DFT results

SrCaS2 (P4/mmm) by r2SCAN+rVV10 → modulus of elasticity in shear 39 GPa, elastic modulus (E) 96 GPa
triclinic WNBr$_{3}$ (P$\bar{1}$, #2) by r2SCAN+rVV10 → modulus of elasticity in shear 8 GPa, elastic modulus (E) 20 GPa
PtB (P63/mmc) by PBE → modulus of elasticity in shear 47 GPa, elastic modulus (E) 132 GPa
orthorhombic ScVRe (Cmcm, #63) by r2SCAN → modulus of elasticity in shear 41.8 GPa, elastic modulus (E) 115 GPa
AgBiSe2 (R-3m) by r2SCAN+rVV10 → modulus of elasticity in shear 20 GPa, elastic modulus (E) 54 GPa
monoclinic HgPtS$_{2}$ (C2/m, #12) by r2SCAN+rVV10 → modulus of elasticity in shear 13.8 GPa, elastic modulus (E) 37.3 GPa
orthorhombic Yb$_{2}$Ga (Pnma, #62) by r2SCAN → modulus of elasticity in shear 22 GPa, elastic modulus (E) 55 GPa
RbCrTi3O8 (Cm) by r2SCAN+rVV10 → modulus of elasticity in shear 55 GPa, elastic modulus (E) 146 GPa
hexagonal KYPt$_{2}$As$_{2}$ (P6$_{3}$/mmc, #194) by r2SCAN → modulus of elasticity in shear 25 GPa, elastic modulus (E) 66 GPa
MgZn2-type ScRe$_{2}$ by PBE → modulus of elasticity in shear 74 GPa, elastic modulus (E) 200 GPa
Ba2TlIn (Fm-3m) by r2SCAN → modulus of elasticity in shear 16.4 GPa, elastic modulus (E) 40 GPa
triclinic K$_{2}$Te$_{7}$ (P$\bar{1}$, #2), no spin by r2SCAN+rVV10 → modulus of elasticity in shear 8.1 GPa, elastic modulus (E) 20.9 GPa
monoclinic RbMn$_{3}$O$_{6}$ (C2/c, #15) by r2SCAN+rVV10 → modulus of elasticity in shear 30 GPa, elastic modulus (E) 78 GPa
rhombohedral RbTa(BO$_{3}$)$_{2}$ (R$\bar{3}$c, #167) by r2SCAN → modulus of elasticity in shear 38 GPa, elastic modulus (E) 94 GPa
tetragonal Na$_{2}$PdH$_{4}$ (I4/mmm, #139) by PBE → modulus of elasticity in shear 11.2 GPa, elastic modulus (E) 29 GPa
monoclinic BaCuAuO$_{4}$ (C2/m, #12) by r2SCAN → modulus of elasticity in shear 29 GPa, elastic modulus (E) 76 GPa